Calculated properties

Cs₂KMoBr₃Cl₃ in Fmm2, No. 42 by LDA+SOC -> net magnetization 0.30 μB/atom
SnMoS₄ in Cm, No. 8 by rVV10 -> volume per atom 20.8 Å3/atom
CoIn₆ in P4/mmm, No. 123, Mg(In) (site 2 of 3), 1 in every 24 substituted by r2SCAN -> near-Fermi-level density of states (DOS, window half-width ≈ 0.4 eV) 0.566 states/eV per atom
A15 trimolybdenum silicide in Pm-3n, No. 223 by PBEsol -> near-Fermi-level density of states (DOS, window half-width ≈ 0.4 eV) 0.483 states/eV per atom
Pt8PdCu2 in C2/m, (001) surface, 11.8 Å film by r2SCAN+rVV10 -> E_vac − E_F 5.26 eV
Ba₂ZrGeO₆ in Fm-3m, No. 225, Ga(Ge), 1 in every 4 substituted by r2SCAN+D3(BJ)-ATM (remark: doubtful) -> total spin moment per cell 0.000 μB, largest atomic spin magnetic moment 0.000 μB
In₂Ga₄As₅Sb in C2, No. 5 by LDA -> theoretical HOMO-LUMO energy gap ΔE_HL 0.019 eV
Sr₂Pt₂In in C2/c, No. 15, (010)-oriented surface, thickness t = 8.9 Å by PET-OMat-S (machine-learned potential) -> surface formation energy 0.78 J m-2
MgV₂Cl₆ in C2/m, No. 12, neutral Va(V), vs. pure elements, 27 atoms/cell by HSE06+D3(BJ) (remark: not the ground state; doubtful: it includes the strain energy of another functional's geometry) -> formation energy E_f 4.00 eV
Ta in P63/mmc by r2SCAN -> cell length a 5.447 Å, unit cell dimension c 8.663 Å
NbSe₂IBr in P-1, No. 2, 2D sheet, 4-layer stack by LDA -> electron affinity (EA) 4.41 eV
Fe₃PtPdNi₃ in P4mm, No. 99, Co(Pd), 1 in every 4 substituted by r2SCAN -> substitutional energy 0.09 eV
HgZnTe₂ in Pmn2₁, No. 31, Se(Te) (next to 3 Hg and 1 Zn), 1 in every 16 substituted by r2SCAN -> substitutional energy -0.22 eV
LaAgAl₄Ge₂ in R-3m, No. 166, (10-10)-oriented surface, thickness t = 3.7 Å by r2SCAN -> near-Fermi-level density of states (DOS, window half-width ≈ 0.2 eV) 0.603 states/eV per atom
L12 FePd₃ in Pm-3m, No. 221, (311)-oriented surface, thickness t = 3.5 Å by r2SCAN -> surface formation energy 1.85 J m-2
Fe₂Co₂PtNi in P-3m1, No. 164 by PBEsol -> cell length a 4.034 Å, unit cell dimension c 4.955 Å, ρ 11.49 g cm⁻³, mean nearest-neighbor separation 2.393 Å, shortest nearest-neighbor distance 2.351 Å